Calculations on ScInAlN3 (P3m1) ([0001] axis strained by +3%, remaining dimensions unchanged) with PET-OMat-S (machine-learned potential) yield an E_strained − E_unstrained of 12.20 meV atom⁻¹ and a uniaxial stress σ (positive in tension) of 11.64 GPa. With GFN1-xTB (tight binding), we obtain for ZB InP (under biaxial strain of +1.5% in the (111) plane) an E_strained − E_unstrained of 4.460 meV atom⁻¹ and a mean in-plane normal stress in the tension-positive convention of 1.770 GPa.